DFT results

Within DFT (r2SCAN), the (100) surface of Pb2AuI7 (space group P-1) (8.6 Å film) is found to have an average nearest-neighbor distance ⟨d_NN⟩ of 2.841 Å, a slab thickness between the outermost nuclei of 7.749 Å and a minimum nearest-neighbour distance of 2.647 Å.

Within DFT (r2SCAN), Li3SbO4 (space group P2/c, no. 13) is found to have an average electron effective mass of 0.60 m0.

A sheet of Co2TeO3Cl2 was studied in DFT (PBEsol), where its a equals 4.921 Å, its lattice parameter b equals 6.407 Å and its height difference Δz between the highest and lowest atoms equals 8.402 Å.

A (010) slab of Ir5Ti (space group Cmmm, no. 65) (11.6 Å thick film) was studied in DFT (r2SCAN), where its DOS within ~0.2 eV of E_F equals 0.947 states/eV per atom.